Within HISS, an O vacancy near the interface of SiO2-on-Si(001) (structure model 3) (2-coordinated site (all Si) in amorphous SiO2, 2.7 Å away from interface 1) (remark: one site in one model; one charge is only metastable; the same calculation in HSE06 missed its lab check) is found to have a transition level above valence band of Si (+1/0) of -3.16 eV.